Calculated properties

tetragonal ordered MgSe0.5S0.5 in P-4m2, at 600 K by r2SCAN => ω at 50% κph accumulation (100 nm grains) 74 cm^-1, ω at 90% κph accumulation (100 nm grains) 151 cm^-1
BaYAgO3 in P21/m, at 600 K by r2SCAN => ω at 50% κph accumulation (100 nm grains) 53 cm^-1, ω at 90% κph accumulation (100 nm grains) 260 cm^-1